DFT results

Formula; Space group; Functional; Largest atomic moment [μB]; Magnetisation [T]; Lead of parallel spins over the best other order [meV per magnetic atom]
Cu2NiTeO6; Ibca; r2SCAN+U; 1.69; 0.00; -9